Q: What does r2SCAN give for ZrCa₂F₈ [I4̄2m]?
A: The Zr 4d electron count per atom (filled states) is 1.4, the occupied Zr 4d band centre relative to the VBM is -2.61 eV, the F 2p electron count per atom (filled states) is 5.7 and the occupied F 2p band centre relative to the VBM is -1.30 eV.

Q: What does r2SCAN give for Ni2GaSe2S [Cc]?
A: The plasma frequency ωp is 0.43 eV, the RMS Fermi velocity is 1.42 ×10⁵ m/s, the bulk resistivity × electron mean free path is 469 ×10⁻¹⁶ Ω m², the smallest intraband plasma frequency is 0.25 eV, the largest intraband plasma frequency is 0.64 eV and the resistivity–mean free path product along the best axis is 262 ×10⁻¹⁶ Ω m².

Task: estimate the r2SCAN result for GaFe₆Ti [Cmmm].
Answer: Js 1.58 T and DOS spin polarization at EF -7 %

Task: estimate the r2SCAN result for Ga₂CuIr₂CoTi₂ [P4̄m2].
Answer: elastic stiffness C11 323 GPa, elastic stiffness C12 104 GPa, elastic stiffness C13 180 GPa, elastic stiffness C33 244 GPa, elastic stiffness C44 110 GPa and elastic stiffness C66 33.6 GPa

Task: estimate the r2SCAN+rVV10 result for zincblende MgTe.
Answer: Bader volume averaged over Mg sites 7.6 Å³ and Bader volume averaged over Te sites 59.2 Å³

Task: estimate the r2SCAN+U result for V₄Cu₂CaBa₄F₂₈ [C2].
Answer: mean atomic volume 14.1 A^3/atom

Q: What does r2SCAN give for Al₂Pt₂PdMnTi₂ [P4̄m2]?
A: The EFG tensor eigenvalue Vzz for Al is -0.37 ×10²¹ V/m², the (Vxx − Vyy)/Vzz at the Al site is 0.76, the modulus of the aluminum nuclear quadrupole coupling e²Qq/h is 1.29 MHz and the highest Al NQR frequency is 0.356 MHz.

Task: estimate the r2SCAN result for Hf6MoIr5 [Cmmm].
Answer: ħω_p (intraband, unscreened) 5.05 eV, minimum unscreened plasma energy over polarizations 4.70 eV, energy of the lowest plasmon mode 15.92 eV, solar absorptivity of the opaque material 44 %, fraction of daylight transmitted by a 10-nm-thick film 23 % and bandwidth of hyperbolic dispersion 0.00 eV

Task: estimate the r2SCAN result for YbPd2Sn [Fm-3m].
Answer: wavelength of the dip in reflectivity 440 nm and reflectance at the dip 32 %

Q: What does r2SCAN give for Zn₂CoLa₅ [Pbam]?
A: The colour parameter L* is 82, the a* value is -2, the b* is 1 and the chroma (C*ab) is 2.

Q: What does r2SCAN give for Pt₈Ta [I4/mmm]?
A: The N(EF) including spin-orbit coupling is 0.84 per eV per atom and the cohesive energy including spin-orbit coupling is 5.83 eV per atom.

Q: What does r2SCAN give for PdAgLiF₅ [C2/c]?
A: The energy above the hull (EAH) is 28 meV atom⁻¹, the cohesive energy of the solid is 3.45 eV per atom and the ρ is 4.65 g/cm³.